Simulation summary

DFT-HSE06 run on (11-1) AgNi(CO3)2 surface (space group C2/c, No. 15), top layer 2 O, then C, from the bulk band edges finished: ionization potential = 7.85 eV